[HSE06 on r²SCAN geometries] added Ti atom in a-Si2N2O, +2 charge state, Fermi level at the middle of the gap, averaged over supercells using the most stable site in each (remark: not checked against measurements; a learned potential made the glass; the guest binds to a flaw of the glass in some cells): solution energy relative to a free Ti atom = -4.26 eV
[r2SCAN] Hf (space group P63/mmc), F trapped at a vacancy, F next to 3 Hf, including the vacancy's formation, F taken from HF with release of H2 (remark: not checked against measurements): E_sol (no ZPE) = 0.72 eV, dissolution energy including zero-point vibrational energy = 0.66 eV
[r2SCAN] dinickel silicide (space group Pnma), Cu_Si, chemical potentials bounded by the elemental phases or spontaneous vacancy formation, competing compounds not considered (remark: not checked against measurements): Cu impurity formation energy in the Ni-rich limit, referenced to bulk Cu = -0.18 eV, Cu impurity formation energy in the Si-rich limit, referenced to bulk Cu = 1.40 eV
[r2SCAN] tantalum mononitride (space group P-6m2), Ga_Ta (remark: not checked against measurements): solution energy of Ga relative to bulk Ga and bulk Ta = 4.29 eV
[optB86b-vdW on r²SCAN geometries] zirconium disilicide (space group Cmcm), Al_Zr, chemical potentials bounded by the elemental phases or spontaneous vacancy formation, competing compounds not considered (remark: not checked against measurements): Al impurity formation energy in the Zr-rich limit, referenced to bulk Al = 3.83 eV, Al impurity formation energy in the Si-rich limit, referenced to bulk Al = 1.82 eV
[r2SCAN] niobium mononitride (space group P-6m2), K_Nb (remark: not checked against measurements; a structure wasn't relaxed in its final electronic state): solution energy of K relative to bulk K and bulk Nb = 6.69 eV
[rev-vdW-DF2 on r²SCAN+rVV10 geometries] vitreous GeSe, one H2 molecule, most stable site in a single supercell, center 2.91 Å from the nearest unperturbed host atom, shortest guest–host distance d(H–Se) = 2.75 Å (remark: not checked against measurements; a learned potential made the glass): energy of solution from the gas phase (negative if energetically favourable) = -0.01 eV
[PBEsol on r²SCAN geometries] N6Ta5 (space group P6_3/mcm), Bi_Ta, most stable of the symmetry-inequivalent sites (remark: not checked against measurements): solution energy of Bi relative to bulk Bi and bulk Ta = 6.66 eV
[RPBE on r²SCAN geometries] Ti5Si3 (space group P63/mcm), Sb on Ti's site, the lowest of the inequivalent sites, rich limits set by the pure elements or spontaneous vacancies, ignoring other compounds (remark: not checked against measurements): Sb impurity formation energy in the Ti-rich limit, referenced to bulk Sb = 2.71 eV, Sb impurity formation energy in the Si-rich limit, referenced to bulk Sb = 1.51 eV
[HSE06 on r²SCAN geometries] one extra Y atom in amorphous SiC:H containing 42% H, for q = 0, averaged over cells with only the lowest-energy site of each counted (remark: not checked against measurements; the glass is a bond-switching model; charge or spin leaves the guest in some cells): solution energy relative to a free Y atom = -3.05 eV
[r2SCAN] molybdenum phosphide (space group P-6m2), interstitial vanadium atom (remark: not checked against measurements): solution energy of V relative to bulk V = 5.03 eV
[HSE06 on r²SCAN geometries] an extra Ir atom in amorphous Nb2O5, charge -1, Fermi level at mid-gap, mean over cells' lowest sites (remark: not checked against measurements; a learned potential made the glass; the glass settled further in some cells): solution energy relative to a free Ir atom = -2.27 eV
[r2SCAN] added Ti atom in a-La2O3, +4 charge state, Fermi level at the middle of the gap, averaged over supercells using the most stable site in each (remark: not checked against measurements; a learned potential made the glass; the glass settled further in some cells): solution energy referenced to bulk Ti = -5.54 eV, solution energy relative to a free Ti atom = -10.19 eV
[r2SCAN] copper dialuminide (space group I4/mcm), Re_Cu (remark: not checked against measurements): solution energy of Re relative to bulk Re and bulk Cu = 0.55 eV
[r2SCAN] Ru2Al3 (space group I4/mmm), Co on Al's site, the lowest of the inequivalent sites, rich limits set by the pure elements or spontaneous vacancies, ignoring other compounds (remark: not checked against measurements): Co impurity formation energy in the Ru-rich limit, referenced to bulk Co = 0.48 eV, Co impurity formation energy in the Al-rich limit, referenced to bulk Co = 1.76 eV
[PBEsol on r²SCAN geometries] added B atom in a-MoN, largest-void insertion with ionic relaxation, mean of the per-site values (remark: not checked against measurements; a learned potential made the glass; an estimate, as the glass settled further at some sites): solution energy referenced to bulk B = -0.44 eV
[RPBE on r²SCAN geometries] vanadium mononitride (space group P-6m2), Mo_V, chemical potentials bounded by the elemental phases or spontaneous vacancy formation, competing compounds not considered (remark: not checked against measurements): Mo impurity formation energy in the V-rich limit, referenced to bulk Mo = 1.14 eV, Mo impurity formation energy in the N-rich limit, referenced to bulk Mo = -0.80 eV
[PBEsol on rescaled RPBE geometries] Ni (space group Fm-3m), S trapped at a vacancy, ferromagnetic, S next to 12 Ni, including the vacancy's formation, S taken from S2 gas (remark: not checked against measurements): E_sol (no ZPE) = -0.69 eV, energy of solution E_sol corrected for zero-point vibrations using RPBE frequencies = -0.69 eV
[PBE0-D3(BJ) on r²SCAN+rVV10 geometries] vitreous Ga2O3, one Kr atom, most stable site in a single supercell, center 2.38 Å from the nearest unperturbed host atom, shortest guest–host distance d(Kr–O) = 2.68 Å (remark: not checked against measurements; a learned potential made the glass): energy of solution from the gas phase (negative if energetically favourable) = 1.25 eV
[PBEsol on r²SCAN geometries] tungsten semicarbide (space group P-31m), Re_i (remark: not checked against measurements): solution energy of Re relative to bulk Re = 6.19 eV
[PBEsol on r²SCAN geometries] molybdenum disilicide (space group I4/mmm), vanadium-on-Mo substitution (remark: not checked against measurements; may not be converged with the cell's size): solution energy of V relative to bulk V and bulk Mo = 0.15 eV
[optB86b-vdW on r²SCAN geometries] Nb4N3 (space group I4/mmm), Zr on Nb's site, the lowest of the inequivalent sites, rich limits set by the pure elements or spontaneous vacancies, ignoring other compounds (remark: not checked against measurements): Zr impurity formation energy in the Nb-rich limit, referenced to bulk Zr = -1.11 eV, Zr impurity formation energy in the N-rich limit, referenced to bulk Zr = -3.12 eV
[r²SCAN+rVV10] vitreous LaAlO3, one Ar atom, most stable site in a single supercell, center 2.21 Å from the nearest unperturbed host atom, shortest guest–host distance d(Ar–O) = 2.76 Å (remark: not checked against measurements; a learned potential made the glass; bonds of the glass change): energy of solution from the gas phase (negative if energetically favourable) = 1.11 eV, solution-energy zero-point correction ΔE_ZPE = 0.03 eV
[PBEsol on r²SCAN geometries] titanium disilicide (space group Cmcm), Re_Si, most favorable crystallographically distinct site, rich conditions limited only by the pure elements or spontaneous vacancies, no other intermetallics or compounds included (remark: not checked against measurements): Re impurity formation energy in the Ti-rich limit, referenced to bulk Re = 0.48 eV, Re impurity formation energy in the Si-rich limit, referenced to bulk Re = 1.48 eV
[RPBE on r²SCAN geometries] Mo3Si (space group Pm-3n), Ca on Si's site, rich limits set by the pure elements or spontaneous vacancies, ignoring other compounds (remark: not checked against measurements): Ca impurity formation energy in the Mo-rich limit, referenced to bulk Ca = 3.93 eV, Ca impurity formation energy in the Si-rich limit, referenced to bulk Ca = 5.16 eV
[optB86b-vdW on r²SCAN geometries] HfN (space group Fm-3m), interstitial Nb (remark: not checked against measurements): solution energy of Nb relative to bulk Nb = 11.06 eV
[optB86b-vdW on r²SCAN geometries] tungsten disilicide (space group I4/mmm), Pd_Si (remark: not checked against measurements; may not be converged with the cell's size): solution energy of Pd relative to bulk Pd and bulk Si = 1.65 eV
[r2SCAN] nickel disilicide (space group Fm-3m), Mo_Si (remark: not checked against measurements): solution energy of Mo relative to bulk Mo and bulk Si = 1.12 eV
[PBEsol on rescaled r²SCAN geometries] tungsten mononitride (space group Pm-3m), boron trapped by the nitrogen vacancy, B uptake from B2H6 with H2 evolution, at a site bordered by 6 W, counting the cost of creating the vacancy by moving one N to its elemental phase (remark: not checked against measurements; a site further from the vacancy may bind it more): E_sol (no ZPE) = 3.06 eV, solution energy with zero-point vibrational energy (ZPVE) evaluated at the r2SCAN level = 2.77 eV
[r2SCAN] an extra La atom in densified amorphous SiO2, charge +1, Fermi level at mid-gap, mean over cells' lowest sites (remark: not checked against measurements; the glass is a bond-switching model): solution energy referenced to bulk La = -1.85 eV, solution energy relative to a free La atom = -5.78 eV
[r2SCAN] added K atom in a-Ru46W28N26, largest-void insertion with ionic relaxation, mean of the per-site values (remark: not checked against measurements; a learned potential made the glass): solution energy referenced to bulk K = 1.20 eV
[RPBE on r²SCAN geometries] dititanium nitride (space group P4_2/mnm), Ir_Ti, chemical potentials bounded by the elemental phases or spontaneous vacancy formation, competing compounds not considered (remark: not checked against measurements): Ir impurity formation energy in the Ti-rich limit, referenced to bulk Ir = 2.21 eV, Ir impurity formation energy in the N-rich limit, referenced to bulk Ir = 0.44 eV